compound	theory	remark	dTS(Sc-C), breaking bond [Å]	C–H distance in the transition state, forming bond [Å]	absolute value of the transition-state imaginary frequency, frozen slab [cm⁻¹]	Bader charge on the adsorbate in the transition state (net) [e]	ZPE correction to Ea,fwd [eV]
the reaction Sc(CH3)I2* + H* → ScI2* + CH4* on Al/Sc-terminated Al3Sc(111)	rev-vdW-DF2	the saddle is only one stage's, and another may be higher; DFT didn't follow the whole path	2.32	1.60	1005	-0.65	-0.01